First-principles data

Crystal & Symmetry & Case & Method & Remark & Substitution energy [eV] \\
\hline
SrY2O4 & Cmcm & Ca substituting for Sr, 1 in 4 & DFT (PBEsol) & - & -0.07 \\
NbVMo6 & P4/mmm, no. 123 & Ti atom occupying a Mo lattice site (site 2 of 3), 1 of 24 replaced & OFR2 & doubtful: it includes the strain energy of another functional's geometry & -0.25 \\
ordered In0.8Al0.2P0.2As0.8 & I-4m2, no. 119 & Ge atom occupying an As lattice site (next to 2 Al and 2 In), 1 of 12 replaced & r2SCAN meta-GGA & - & 1.76 \\
ordered GeZr0.5Ti0.5O3 & R3m, no. 160 & Al atom occupying a Ge lattice site (site 2 of 2), 1 of 6 replaced & HSE06 hybrid DFT & - & -0.99 \\
delta-MoN & P63mc & Ag substituting for Mo (site 1 of 2), 1 in 16 & SevenNet-l3i5 (machine-learned potential) & - & 3.21 \\
Ti8CN4 & P-4m2, no. 115 & Sn atom occupying a Ti lattice site (site 1 of 4), 1 of 16 replaced & MACE-MPA-0 (machine-learned potential) & - & 4.34 \\
YSc2O4 & Cmcm & P substituting for O (next to 2 Sc and 2 Y), 1 in 24 & SOGGA & doubtful: it includes the strain energy of another functional's geometry & 5.44 \\
Bi4Si3O12 & I-43d & V substituting for Si, 1 in 6 & DFT (PBEsol) & - & 1.88 \\
ordered W0.25Mo0.75Se0.75Te1.25 & P1, no. 1 & Sb atom occupying a Te lattice site (site 2 of 5), 1 of 10 replaced & r2SCAN meta-GGA & doubtful: it includes the strain energy of another functional's geometry & 1.17 \\
wadsleyite (magnesium orthosilicate) & - & As atom occupying a Si lattice site, 1 of 4 replaced & WC & doubtful: it includes the strain energy of another functional's geometry & 6.46 \\
Y2Zn5Si & P21/m & Al substituting for Zn (3-fold site), 1 in 20 & r2SCAN meta-GGA & - & -0.18 \\
Sr2Cu2Zn & C2/m, no. 12 & Au atom occupying a Cu lattice site, 1 of 14 replaced & DFT (PBEsol) & - & -1.28 \\
Cr3C2 & R-3c & W substituting for Cr, 1 in 24 & DFT (PBEsol) & doubtful: the cells may be in different spin or electronic states, so their differences needn't come from the stated change & 0.29 \\
AuZnGe & F-43m, no. 216 & Hg atom occupying an Au lattice site, 1 of 8 replaced & PET-OMat-S (machine-learned potential) & - & 1.12 \\
HfIrCuAl & F-43m & Zr substituting for Hf, 1 in 8 & HSE06 hybrid DFT & - & 0.01 \\
TaGe & P2_13, no. 198 & Si atom occupying a Ge lattice site, 1 of 16 replaced & r2SCAN meta-GGA & - & -0.26 \\
ordered In0.125Ga0.5Al0.375P & P-42m, no. 111 & Sb atom occupying a P lattice site (next to 1 Al, 2 Ga and 1 In), 1 of 16 replaced & r2SCAN+D3(BJ)-ATM & - & 1.19 \\
MgSn4Se5 & C2/m, no. 12 & As atom occupying a Se lattice site (site 2 of 3), 1 of 15 replaced & HSE06 hybrid DFT & doubtful: the cells may differ in a second way, such as a distortion that only some of them made, so their differences needn't come from the stated change & 1.02 \\
BaSrCa2Cu & P2/m, no. 10 & K atom occupying a Ba lattice site, 1 of 6 replaced & r2SCAN meta-GGA & doubtful: it includes the strain energy of another functional's geometry & 0.32 \\
Sc3CoAl3Sn2 & P31m & In substituting for Al, 1 in 9 & rev-vdW-DF2 & doubtful: it includes the strain energy of another functional's geometry & 0.67 \\
LaAuAs & P6_3/mmc, no. 194 & Sn atom occupying an As lattice site, 1 of 8 replaced & MACE-MPA-0 (machine-learned potential) & - & 0.41 \\
Pb5SnS3Se3 & Pmm2, no. 25 & Cl atom occupying a S lattice site (site 1 of 3), 1 of 12 replaced & r2SCAN+rVV10 & doubtful & -0.46 \\
Hg3ZnS2Se2 & Pmm2 & As substituting for Se, 1 in 8 & MACE-MPA-0 (machine-learned potential) & - & 0.97 \\
Pd13B2 & P-1 & Cd substituting for Pd (site 6 of 7), 1 in 26 & r2SCAN+SOC & doubtful: it includes the strain energy of another functional's geometry & -0.57 \\